Computed values

compound & symmetry & system & theory & result \\
\hline
GaAlInB$_{2}$N$_{5}$ & #8 & biaxial ε$_{∥}$ = -2.4%, (001) plane & DD-r2SCANH & calculated minimum direct energy gap 3.770 eV \\
CdV$_{2}$O$_{6}$ & #38 & - & B3LYP & calculated minimum direct energy gap 3.685 eV \\
Rb2MnI4 & I4/mmm & -0.75% biaxial strain in the (001) plane & hybrid DFT (HSE06) & volume 43.9 Å^3/atom \\
Mg$_{3}$AlN$_{3}$ & #123 & - & TPSS & volume 12.0 Å^3/atom \\